First-principles data

Task: estimate the r2SCAN+rVV10 result for As2BaS4 [P1, no. 1].
Answer: hole mass (at 9° from the normal to the ac plane) 0.68 m_e, hole mass (at 11° from [101]) 1.1 m_e and hole mass (at 9° from [10−1]) 6.8 m_e

Task: estimate the r2SCAN+U result for CuEr2O14S2Te2 [P-1, no. 2].
Answer: electrons per atom (filled shells, Te 5p) 1.9, band centre from the valence band top (filled shells, Te 5p) -3.98 eV, electrons per atom (filled shells, S 3p) 1.2, band centre from the valence band top (filled shells, S 3p) -6.58 eV, electrons per atom (filled shells, O 2p) 4.9 and band centre from the valence band top (filled shells, O 2p) -2.92 eV

Task: estimate the r2SCAN result for Cu2MgS8Sn3 [R-3m, no. 166].
Answer: mean Bader charge (Cu) 0.60 e, mean Bader charge (Mg) 1.69 e, mean Bader charge (Sn) 1.66 e and mean Bader charge (S) -0.99 e

Task: estimate the r2SCAN result for MoV6W5 [Immm, no. 71].
Answer: plasma frequency 7.15 eV, rms Fermi velocity 5.73 ×10⁵ m/s, resistivity times mean free path 6.40 ×10⁻¹⁶ Ω m², lowest plasma frequency 6.91 eV, highest plasma frequency 7.61 eV and resistivity times mean free path along best axis 5.81 ×10⁻¹⁶ Ω m²

Task: estimate the r2SCAN+rVV10 result for C32H32N2O4S4 [P-1].
Answer: formation energy -0.1 eV per atom

Q: What does r2SCAN+rVV10 give for CdPb3Se4 [R-3m, no. 166]?
A: The electron effective mass is 0.22 electron masses.

Q: What does r2SCAN give for FeIr3Al2 [P4/mmm]?
A: The formation energy is -0.8 eV per atom.

Task: estimate the r2SCAN result for Sc6Se5Zn [C2/m, no. 12].
Answer: states at the Fermi level per eV per atom of its element (Zn 3d) 0.024, states at the Fermi level per eV per atom of its element (Sc 3d) 0.61 and states at the Fermi level per eV per atom of its element (Se 4p) 0.052

Q: What does r2SCAN give for La4PdSi3 [Pmm2, no. 25]?
A: The electrons per atom (filled shells, La 5d) is 2.2, the band centre from the Fermi level (filled shells, La 5d) is -1.84 eV, the electrons per atom (filled shells, La 4f) is 0.1, the band centre from the Fermi level (filled shells, La 4f) is -1.55 eV, the electrons per atom (filled shells, Pd 4d) is 9.2 and the band centre from the Fermi level (filled shells, Pd 4d) is -3.42 eV.

Q: What does r2SCAN give for B2CoSc [Pnma, no. 62]?
A: The bulk modulus is 202 GPa.

Q: What does r2SCAN give for NiP2Ti [P4/nmm, no. 129]?
A: The states at the Fermi level is 0.25 per eV per atom.

Task: estimate the r2SCAN result for CS2SeY4 [P2/m, no. 10].
Answer: interband ε2 (3 eV) 3.5 and interband ε2 (5 eV) 5.6

Q: What does HSE06 give for K3MoO9Ta2 [C2/m, no. 12]?
A: The calculated band gap is 0.9 eV.

Task: estimate the r2SCAN result for TmZn3 [Pnma, no. 62].
Answer: width of hyperbolic range 0.00 eV and mean interband ε2 from 800 to 2500 nm 39

Task: estimate the r2SCAN+rVV10 result for BaSn3S4 [Pm].
Answer: calculated least direct gap with spin-orbit coupling 0.97 eV

Q: What does HSE06 give for Cl4CsSb [C2/m, no. 12]?
A: The calculated band gap is 4.4 eV.

Q: What does r2SCAN+rVV10 give for K7O2Br3 [I4/mmm]?
A: The volume is 29 Å³ per atom.

Q: What does r2SCAN give for Fe4PdPt3 [Pmmm]?
A: The log moment slope with log volume is 0.35 and the hydrostatic bulk modulus is 208 GPa.

Q: What does r2SCAN give for Ag2O7Ru2 [Fd-3m, no. 227]?
A: The states at the Fermi level is 0.30 per eV per atom.

Task: estimate the r2SCAN result for Ga2SnY [P4/mmm, no. 123].
Answer: mean Bader basin volume (Y) 15.9 Å³, mean Bader basin volume (Ga) 21.6 Å³ and mean Bader basin volume (Sn) 26.6 Å³

Task: estimate the r2SCAN result for Cr3Si4 [I4/mmm, no. 139].
Answer: permittivity at 633 nm (ε1) 11 and permittivity at 633 nm (ε2) 15

Task: estimate the r2SCAN result for Cu3O6Sc [Cmmm, no. 65].
Answer: bulk over shear modulus 2.43, longitudinal sound speed 7.45 km/s, transverse sound speed 3.84 km/s, mean sound speed 4.30 km/s, Debye temperature 591 K and minimum lattice thermal conductivity 1.8 W/(m K)

Task: estimate the r2SCAN result for Ba3Zn11 [Immm, no. 71].
Answer: electrons per atom (filled shells, Ba 5p) 6.0, band centre from the Fermi level (filled shells, Ba 5p) -13.87 eV, electrons per atom (filled shells, Zn 3d) 10 and band centre from the Fermi level (filled shells, Zn 3d) -7.51 eV

Task: estimate the r2SCAN result for CaF6Mg2 [C2/m, no. 12].
Answer: bulk over shear modulus 2.08, longitudinal sound speed 6.42 km/s, transverse sound speed 3.48 km/s, mean sound speed 3.88 km/s, Debye temperature 491 K and minimum lattice thermal conductivity 1.3 W/(m K)